First-principles data

formula & system & theory & breaking Re–F bond length [Å] & Re-F Mayer bond order (breaking bond) & breaking H–O bond length [Å] & H-O Mayer bond order (breaking bond) & length of the developing rhenium–oxygen bond [Å] & forming-bond Re-O Mayer BO \\
\hline
the transition state of the gas-phase protolysis ReF6 + H2O2 → Re(OOH)F5 + HF & doublet path & ωB97X-D3(BJ) & 2.23 & 0.41 & 1.37 & 0.27 & 2.04 & 0.85 \\